DFT results

[SevenNet-0 (machine-learned potential)] SrNbO3 [R-3c]: heat of formation = -2.8 eV per atom
[r2SCAN meta-GGA] rhombohedral BiLuO3 [R-3], at 4 GPa: volume change = -4.095 %
[rMS-RPBEl] tetragonal AgLiB2S4 [I-4]: hole effective mass (harmonic mean over directions) = 1.104 m₀, mixing enthalpy with respect to I-42d LiBS2 and I-42d AgBS2 = -0.356 meV atom⁻¹
[BEEF-vdW] TiAl3-type Ga3Nb, +1.6% uniaxial strain along [001]: electronic density of states near the Fermi level (within about 0.2 eV) = 0.167 states/eV per atom, mean magnitude of the group velocity on the Fermi surface = 3.383 10⁵ m/s, intraband plasma energy for polarisation parallel to the basal plane = 2.146 eV, (ρλ)_avg over directions = 47.81 10⁻¹⁶ Ω m², (ρλ)_ab = 54.20 10⁻¹⁶ Ω m², ρλ along the c-axis = 38.68 10⁻¹⁶ Ω m²
[DFT-LDA] rhombohedral MoVTa2C4 [R3m] (remark: doubtful: it includes the strain energy of another functional's geometry): heat of formation = -0.4 eV per atom
[DFT (PBEsol)] rhombohedral Ga4C3 [R-3m], +1.6% biaxial strain in the (0001) plane, other dimensions held: E(ε) − E(0) = 8.059 meV atom⁻¹, average in-plane normal stress (+ tensile, − compressive) = 6.335 GPa
[r2SCAN meta-GGA] tetragonal TiBaLi2O4 [I-42m], +0.75% uniaxial strain along [001]: E(ε) − E(0) = 0.221 meV atom⁻¹, σ_uniaxial (tensile > 0) = 0.700 GPa
[r2SCAN+D3(BJ)+SOC] In4AsBi3 [P-43m]: atomic volume = 35 Å³/atom
[DFT (PBEsol)] LaScV2O8 [I-4m2]: Voigt–Reuss–Hill shear modulus = 41.97 GPa, E_VRH = 113.5 GPa, maximum zone-centre phonon frequency ω_max of the modelled cell = 915.2 cm^-1, mixing enthalpy with respect to I41/amd LaVO4 and I41/amd ScVO4 = 60.48 meV atom⁻¹, Hill-averaged Poisson ratio = 0.352, longitudinal wave velocity of the polycrystalline aggregate = 6.535 km/s
[r2SCAN meta-GGA] TiTaGaC [P-3m1]: electronic density of states near the Fermi level (within about 0.2 eV) = 0.276 states/eV per atom
[DFT (PBEsol)] monoclinic Al5Nb [Cm]: heat of formation = -0.2 eV per atom
[PBEsol+DMFT] tetragonal Ni8Nb [I4/mmm]: largest persistent d-electron local moment in the paramagnet = 0.179 μB, largest unscreened (instantaneous) d-shell local moment = 1.738 μB, quasiparticle mass renormalisation = 1.764
[DFT (PBEsol)] GeSi7C8 [R3m]: heat of formation = -0.2 eV per atom
[DFT (PBEsol)] tetragonal ScLaSb [I4/mmm]: bulk modulus K = 68 GPa
[r2SCAN+rVV10] rhombohedral Al2In3P2Sb3 [R3m]: computed band-gap energy = 0.0 eV
[PBEsol+SOC] trigonal Ta2TiCN2 [P3m1]: magnetic moment = 0.1 μB/atom